Calculated properties

We ran r2SCAN+rVV10 on the reaction HfCl4 → HfCl3* + Cl* at a full inhibitor layer of CF3COOH (bound by CF3COOH → C2O2F3* + ½ H2; 6.3 per nm²), less one molecule per cell, on clean Ru(0001) (surface cell area 1.57 nm²) (remark: not checked against measurements; includes a rearrangement of the surface; the inhibitors move aside, over an unknown barrier) and found that its reaction energy from the separated reactants to the adsorbed products is -1.56 eV.
When the reaction MoO2Br2* + Si(CH3)3* → MoO2Br* + SiBr(CH3)3* on Mo(110) is calculated with rev-vdW-DF2 (remark: this method puts whole depositions too far uphill), the energy change of the surface reaction, each species adsorbed on its own is 1.54 eV.